{"compound": "clean Cu(111) surface", "system": "surface Cu atom (bonded to 9 Cu, and to O of the adsorbate; 0.1 Å above the adsorbate-free surface's top heavy atom) beside intact adsorbed MeSO3H, adsorbed at an areal density of 1.14/nm²", "method": "r2SCAN ΔSCF on r2SCAN+rVV10 geometries", "remark": "its lab check passed, but had no case like this", "Cu 2p3/2 BE (vs. E_F, one-point calibration to experiment) [eV]": 932.42, "Cu 2p3/2 CLS relative to the substrate component [eV]": -0.38, "initial-state contribution to the Cu 2p3/2 core-level shift relative to the substrate peak [eV]": -0.39, "final-state (screening) contribution to the Cu 2p3/2 binding energy shift from the substrate line [eV]": 0.01}